| crystal | space group | functional | remark | formation energy per atom [eV per atom] |
|---|---|---|---|---|
| triclinic Mg2Zn3S3O2 | P1 | GGA-PBEsol | - | -1.39 |
| tetragonal Ti4FePd3 | P4/mmm | PET-OMat-S (machine-learned potential) | - | -0.50 |
| Zr3Ir | I-42m | GGA-PBEsol | - | -0.53 |
| monoclinic Sr6SSe3Te2 | C2/m | SG4 | - | -1.88 |
| orthorhombic NaBa2Sr2Ta3O12 | Fmmm | r2SCAN+rVV10 | - | -3.22 |
| hexagonal YbPdPb | P-62m | PET-OMat-S (machine-learned potential) | - | -0.70 |
| orthorhombic YNiAlGa | Cmc2_1 | MACE-MPA-0 (machine-learned potential) | - | -0.65 |
| rhombohedral Mg4PtSi2 | R-3m | HSE | doubtful: it includes the strain energy of another functional's geometry | -0.36 |
| tetragonal CrCo5Al4 | P4/mmm | r²SCAN | doubtful: it includes the strain energy of another functional's geometry | -0.42 |
| monoclinic ordered Rb0.5Na0.5PbSb0.25As0.75 | Cm | r²SCAN | - | -0.41 |
| tetragonal SrCo2N2 | I4/mcm | HSE | doubtful: it includes the strain energy of another functional's geometry | 0.00 |
| monoclinic IrRh5Al8 | P2/m | PET-MAD-S 1.6 (machine-learned potential) | - | -0.96 |
| triclinic Zn2Sn2BiAsSb2 | P1 | r²SCAN | - | -0.09 |
| α-BaCu2S2 | - | GGA-PBEsol | - | -1.02 |
| monoclinic IrCuO3 | C2/m | optPBE-vdW | doubtful: it includes the strain energy of another functional's geometry | -0.77 |
| tetragonal K2AuBr4 | P4/mmm | PET-OMAD-S (machine-learned potential) | - | -1.16 |